1. tetragonal Ti4Nb4Ir (#139): GGA-PBEsol (remark: without LO-TO splitting) highest Γ-point phonon frequency 268 cm⁻¹
2. (010) orthorhombic IrNi5 surface (#38), 3.8 Å film: GGA-PBEsol computed E_g 0.0 eV
3. tetragonal MgPd2Cu (#123), neutral interstitial B atom, 32-atom cell: WC mean density of states in a window of roughly ±0.4 eV centred on E_F 0.263 states/eV per atom
4. orthorhombic Hg2STe (#43): Stillinger-Weber (force field) cell volume per atom 29 Å3/atom